Computed values

Rb3Tm2BiS6 (C2/m) by r2SCAN+rVV10 => shortest Tm–S bond length 2.72 angstrom, shortest Bi–S bond length 2.83 angstrom, shortest Rb–S bond length 3.24 angstrom
Ba3Ga4Ge4 (C2/m) by r2SCAN => shortest Ge–Ge distance 2.54 angstrom, shortest Ga–Ge bond length 2.57 angstrom, shortest Ba–Ga bond length 3.30 angstrom
Cs2Co2Cl7 (C2/m) by r2SCAN+U+rVV10 => shortest Co–Cl bond length 2.20 angstrom, shortest Cs–Cl bond length 3.35 angstrom
Rb4Ca3Cl10 (I4/mmm) by r2SCAN+rVV10 => shortest Ca–Cl bond length 2.66 angstrom, shortest Rb–Cl bond length 3.19 angstrom
face-centered cubic Co by r2SCAN => shortest Co–Co distance 2.48 angstrom
EuWO4 (I41/a) by r2SCAN => shortest W–O bond length 1.80 angstrom, shortest Eu–O bond length 2.54 angstrom
TiPd4Cu (C2/m) by r2SCAN => shortest Pd–Cu bond length 2.63 angstrom, shortest Ti–Pd bond length 2.63 angstrom
C16H13IN2S (P-1) by r2SCAN+rVV10 => shortest C–H bond length 1.08 angstrom, shortest C–N bond length 1.33 angstrom, shortest C–C distance 1.36 angstrom, shortest C–S bond length 1.74 angstrom, shortest H–I bond length 2.67 angstrom
TiSnF6 (C2/c) by r2SCAN => shortest Ti–F bond length 1.83 angstrom, shortest Sn–F bond length 2.19 angstrom
K2HgSnS4 (C2) by r2SCAN+rVV10 => shortest Sn–S bond length 2.37 angstrom, shortest Hg–S bond length 2.39 angstrom, shortest K–S bond length 3.04 angstrom
FeNiIrGa (F-43m) by r2SCAN => shortest Fe–Ir bond length 2.55 angstrom, shortest Fe–Ni bond length 2.55 angstrom, shortest Ni–Ga bond length 2.55 angstrom
RbTaS3 (P21/m) by r2SCAN+rVV10 => shortest Ta–S bond length 2.21 angstrom, shortest Rb–S bond length 3.39 angstrom
Mn6Ga5 (C2/m) by r2SCAN => shortest Ga–Ga distance 2.59 angstrom, shortest Mn–Ga bond length 2.59 angstrom
GdCoH6 (R-3m) by r2SCAN => shortest Co–H bond length 1.51 angstrom, shortest Gd–H bond length 2.40 angstrom
ZrRh3Si2 (C2/m) by r2SCAN => shortest Rh–Si bond length 2.28 angstrom, shortest Zr–Rh bond length 2.88 angstrom, shortest Zr–Si bond length 2.91 angstrom
MnSb4Se7 (Cm) by r2SCAN+rVV10 => shortest Mn–Se bond length 2.60 angstrom, shortest Sb–Se bond length 2.63 angstrom